Calculated properties

At the evGW0@r2SCAN level, C11H15CuCl2N2O2 in P1 shows a calculated smallest direct gap of 3.025 eV.

According to TPSSh, rhombohedral B$_2$Ga$_2$P$_3$Sb in #160 (+3% biaxial strain in the (0001) plane) has a calculated smallest direct gap of 0.900 eV.

At the HSE06 level, trigonal Ga$_3$Ge$_2$O$_{14}$Sr$_3$Ta in #150 (+2% biaxial strain in the (0001) plane) shows a calculated smallest direct gap of 5.330 eV, an energy relative to the unstrained cell of 5.316 meV/atom and a mean in-plane stress, positive in tension of 3.039 GPa.

According to GW (G₀W₀@r2SCAN), tetragonal Ca$_2$O$_4$Pb in #139 has a calculated smallest direct gap of 3.208 eV.